DFT results

Q: What does r²SCAN give for a niobium-on-aluminum substitution (NbAl) in CsCl-type ruthenium aluminide (substitution level 1/16)?
A: The average DOS within approximately ±0.4 eV of the Fermi level is 0.703 states/eV per atom.

Task: estimate the r²SCAN+rVV10 result for hexagonal zirconium monophosphide.
Answer: average DOS within approximately ±0.4 eV of the Fermi level 0.300 states/eV per atom